Simulation summary

We ran r2SCAN+rVV10 on one CH4 molecule in non-crystalline As2Se3 (static, min.-energy site, 1 cell, d(center–nearest atom) = 3.05 Å in pristine glass, min. contact d(H···As) = 2.98 Å) (remark: a learned potential made the glass) and found that its rigid-host harmonic ω_max of the guest is 3110 cm-1, its 2nd highest harmonic frequency from the guest-only partial Hessian is 3110 cm-1, its 3rd highest harmonic frequency of the guest (host atoms fixed) is 3100 cm-1, its 4th highest harmonic normal-mode frequency of the gas species with the glass network fixed is 2980 cm-1, its 5th highest harmonic normal-mode frequency of the gas species with the glass network fixed is 1530 cm-1 and its 6th highest harmonic normal-mode frequency of the gas species with the glass network fixed is 1520 cm-1.
When one H2O molecule in amorphous GeO2 (at one cell's bottleneck, centred 2.43 Å from the nearest atom of the undisturbed glass, closest contact H to O 1.84 Å, at the transition state) is calculated with r2SCAN+rVV10 (remark: a learned potential made the glass; the gas only turns or shifts at the saddle; a lower path may be missing), the rigid-host harmonic ω_max of the guest is 3780 cm-1, the 2nd highest harmonic frequency from the guest-only partial Hessian is 3660 cm-1, the 3rd highest harmonic frequency of the guest (host atoms fixed) is 1660 cm-1, the 4th highest harmonic normal-mode frequency of the gas species with the glass network fixed is 560 cm-1, the 5th highest harmonic normal-mode frequency of the gas species with the glass network fixed is 510 cm-1 and the 6th highest harmonic normal-mode frequency of the gas species with the glass network fixed is 270 cm-1.
When one CO2 molecule in non-crystalline GeSe2 (at the TS, bottleneck of one cell, d(center–nearest atom) = 2.62 Å in the unperturbed host, guest–host d_min = 2.85 Å for O···Se) is calculated with r2SCAN+rVV10 (remark: a learned potential made the glass; the top is approximate, as no saddle converged), the rigid-host harmonic ω_max of the guest is 2390 cm-1, the 2nd highest harmonic frequency from the guest-only partial Hessian is 1350 cm-1, the 3rd highest harmonic frequency of the guest (host atoms fixed) is 620 cm-1, the 4th highest harmonic normal-mode frequency of the gas species with the glass network fixed is 590 cm-1, the 5th highest harmonic normal-mode frequency of the gas species with the glass network fixed is 200 cm-1 and the 6th highest harmonic normal-mode frequency of the gas species with the glass network fixed is 110 cm-1.
When one H2 molecule in organosilicate glass (SiCOH) with CH2 as a quarter of its bridges (modelled as Si32C16O48H32) (at one cell's bottleneck, in a ring of 8 Si, 2 C and 6 O atoms, centred 2.17 Å from the nearest atom of the undisturbed glass, closest contact H to H 2.06 Å, at the transition state) is calculated with r2SCAN+rVV10 (remark: the glass is a bond-switching model), the rigid-host harmonic ω_max of the guest is 4460 cm-1, the 2nd highest harmonic frequency from the guest-only partial Hessian is 730 cm-1, the 3rd highest harmonic frequency of the guest (host atoms fixed) is 500 cm-1, the 4th highest harmonic normal-mode frequency of the gas species with the glass network fixed is 460 cm-1 and the 5th highest harmonic normal-mode frequency of the gas species with the glass network fixed is 260 cm-1.
We ran r2SCAN+rVV10 on one Kr atom in amorphous InGaZnO4 (at one cell's lowest site, centred 2.09 Å from the nearest atom of the undisturbed glass, closest contact Kr to O 2.74 Å, at rest) (remark: a learned potential made the glass; bonds of the glass change) and found that its rigid-host harmonic ω_max of the guest is 190 cm-1, its 2nd highest harmonic frequency from the guest-only partial Hessian is 130 cm-1 and its 3rd highest harmonic frequency of the guest (host atoms fixed) is 100 cm-1.
We ran r2SCAN+rVV10 on one Kr atom in non-crystalline Zr2Al2O7 (static, min.-energy site, 1 cell, d(center–nearest atom) = 1.58 Å in pristine glass, min. contact d(Kr···O) = 2.58 Å) (remark: a learned potential made the glass; bonds of the glass change) and found that its rigid-host harmonic ω_max of the guest is 190 cm-1, its 2nd highest harmonic frequency from the guest-only partial Hessian is 140 cm-1 and its 3rd highest harmonic frequency of the guest (host atoms fixed) is 120 cm-1.
When one Ne atom in non-crystalline MgAl2O4 (static, min.-energy site, 1 cell, d(center–nearest atom) = 2.46 Å in pristine glass, min. contact d(Ne···O) = 2.58 Å) is calculated with r2SCAN+rVV10 (remark: a learned potential made the glass), the rigid-host harmonic ω_max of the guest is 250 cm-1, the 2nd highest harmonic frequency from the guest-only partial Hessian is 180 cm-1 and the 3rd highest harmonic frequency of the guest (host atoms fixed) is 90 cm-1.
When one He atom in Si40O70 model of amorphous SiOₓ with x = 1.75 (static, min.-energy site, 1 cell, d(center–nearest atom) = 3.13 Å in pristine glass, min. contact d(He···O) = 3.12 Å) is calculated with r2SCAN+rVV10 (remark: the glass is a bond-switching model), the rigid-host harmonic ω_max of the guest is 100 cm-1, the 2nd highest harmonic frequency from the guest-only partial Hessian is 90 cm-1 and the 3rd highest harmonic frequency of the guest (host atoms fixed) is 70 cm-1.